{"formula": "Ag6SnF12", "sg": "R-3", "xc": "DFT-r2SCAN", "vibrational free energy (50 K) [meV/atom]": 34, "vibrational free energy (100 K) [meV/atom]": 29, "vibrational free energy (200 K) [meV/atom]": 7, "vibrational free energy (298 K) [meV/atom]": -24, "vibrational free energy (600 K) [meV/atom]": -163, "vibrational free energy (1000 K) [meV/atom]": -407}
{"formula": "La3GaO6", "sg": "Cmc21", "xc": "DFT-r2SCAN", "vibrational free energy (50 K) [meV/atom]": 53, "vibrational free energy (100 K) [meV/atom]": 51, "vibrational free energy (200 K) [meV/atom]": 39, "vibrational free energy (298 K) [meV/atom]": 19, "vibrational free energy (600 K) [meV/atom]": -82, "vibrational free energy (1000 K) [meV/atom]": -273}
{"formula": "Y2Ge2O7", "sg": "P43212", "xc": "DFT-r2SCAN", "vibrational free energy (50 K) [meV/atom]": 70, "vibrational free energy (100 K) [meV/atom]": 69, "vibrational free energy (200 K) [meV/atom]": 60, "vibrational free energy (298 K) [meV/atom]": 44, "vibrational free energy (600 K) [meV/atom]": -41, "vibrational free energy (1000 K) [meV/atom]": -208}
{"formula": "LaAgOTe", "sg": "P4/nmm", "xc": "DFT-r2SCAN", "vibrational free energy (50 K) [meV/atom]": 29, "vibrational free energy (100 K) [meV/atom]": 23, "vibrational free energy (200 K) [meV/atom]": -2, "vibrational free energy (298 K) [meV/atom]": -37, "vibrational free energy (600 K) [meV/atom]": -187, "vibrational free energy (1000 K) [meV/atom]": -445}
{"formula": "La2Ni2In", "sg": "P4/mbm", "xc": "DFT-r2SCAN", "vibrational free energy (50 K) [meV/atom]": 15, "vibrational free energy (100 K) [meV/atom]": 7, "vibrational free energy (200 K) [meV/atom]": -24, "vibrational free energy (298 K) [meV/atom]": -68, "vibrational free energy (600 K) [meV/atom]": -245, "vibrational free energy (1000 K) [meV/atom]": -541}
{"formula": "FeMo2O8(O2)", "sg": "P-1", "xc": "r2SCAN+rVV10", "vibrational free energy (50 K) [meV/atom]": 71, "vibrational free energy (100 K) [meV/atom]": 69, "vibrational free energy (200 K) [meV/atom]": 58, "vibrational free energy (298 K) [meV/atom]": 39, "vibrational free energy (600 K) [meV/atom]": -53, "vibrational free energy (1000 K) [meV/atom]": -230}
{"formula": "ordered SnSe0.25S0.75", "sg": "Pm", "xc": "r2SCAN+rVV10", "vibrational free energy (50 K) [meV/atom]": 25, "vibrational free energy (100 K) [meV/atom]": 18, "vibrational free energy (200 K) [meV/atom]": -7, "vibrational free energy (298 K) [meV/atom]": -43, "vibrational free energy (600 K) [meV/atom]": -198, "vibrational free energy (1000 K) [meV/atom]": -463}
{"formula": "K3Ta3Si2O13", "sg": "P-62m", "xc": "DFT-r2SCAN", "vibrational free energy (50 K) [meV/atom]": 72, "vibrational free energy (100 K) [meV/atom]": 70, "vibrational free energy (200 K) [meV/atom]": 59, "vibrational free energy (298 K) [meV/atom]": 41, "vibrational free energy (600 K) [meV/atom]": -49, "vibrational free energy (1000 K) [meV/atom]": -222}
{"formula": "Li2U3O7(PO4)2", "sg": "I41/amd", "xc": "DFT-r2SCAN", "vibrational free energy (50 K) [meV/atom]": 77, "vibrational free energy (100 K) [meV/atom]": 75, "vibrational free energy (200 K) [meV/atom]": 64, "vibrational free energy (298 K) [meV/atom]": 46, "vibrational free energy (600 K) [meV/atom]": -43, "vibrational free energy (1000 K) [meV/atom]": -215}
{"formula": "MgBeO2", "sg": "Pna21", "xc": "DFT-r2SCAN", "vibrational free energy (50 K) [meV/atom]": 93, "vibrational free energy (100 K) [meV/atom]": 93, "vibrational free energy (200 K) [meV/atom]": 89, "vibrational free energy (298 K) [meV/atom]": 80, "vibrational free energy (600 K) [meV/atom]": 23, "vibrational free energy (1000 K) [meV/atom]": -106}
{"formula": "ordered Cd0.8Zn0.2S", "sg": "R3m", "xc": "DFT-r2SCAN", "vibrational free energy (50 K) [meV/atom]": 32, "vibrational free energy (100 K) [meV/atom]": 27, "vibrational free energy (200 K) [meV/atom]": 6, "vibrational free energy (298 K) [meV/atom]": -26, "vibrational free energy (600 K) [meV/atom]": -165, "vibrational free energy (1000 K) [meV/atom]": -409}
{"formula": "LiCoAsO4", "sg": "Pnma", "xc": "r2SCAN+U", "vibrational free energy (50 K) [meV/atom]": 71, "vibrational free energy (100 K) [meV/atom]": 70, "vibrational free energy (200 K) [meV/atom]": 61, "vibrational free energy (298 K) [meV/atom]": 45, "vibrational free energy (600 K) [meV/atom]": -38, "vibrational free energy (1000 K) [meV/atom]": -203}
{"formula": "Ti3O", "sg": "P312", "xc": "DFT-r2SCAN", "vibrational free energy (50 K) [meV/atom]": 54, "vibrational free energy (100 K) [meV/atom]": 53, "vibrational free energy (200 K) [meV/atom]": 45, "vibrational free energy (298 K) [meV/atom]": 27, "vibrational free energy (600 K) [meV/atom]": -64, "vibrational free energy (1000 K) [meV/atom]": -243}
{"formula": "ordered Mg0.25Zn0.75S", "sg": "Pm", "xc": "DFT-r2SCAN", "vibrational free energy (50 K) [meV/atom]": 41, "vibrational free energy (100 K) [meV/atom]": 38, "vibrational free energy (200 K) [meV/atom]": 23, "vibrational free energy (298 K) [meV/atom]": -2, "vibrational free energy (600 K) [meV/atom]": -119, "vibrational free energy (1000 K) [meV/atom]": -333}
{"formula": "quadruple perovskite SrCu3Ti4O12", "xc": "DFT-r2SCAN", "vibrational free energy (50 K) [meV/atom]": 65, "vibrational free energy (100 K) [meV/atom]": 64, "vibrational free energy (200 K) [meV/atom]": 56, "vibrational free energy (298 K) [meV/atom]": 41, "vibrational free energy (600 K) [meV/atom]": -41, "vibrational free energy (1000 K) [meV/atom]": -207}
{"formula": "V3B2", "sg": "P4/mbm", "xc": "DFT-r2SCAN", "vibrational free energy (50 K) [meV/atom]": 78, "vibrational free energy (100 K) [meV/atom]": 78, "vibrational free energy (200 K) [meV/atom]": 74, "vibrational free energy (298 K) [meV/atom]": 63, "vibrational free energy (600 K) [meV/atom]": -4, "vibrational free energy (1000 K) [meV/atom]": -146}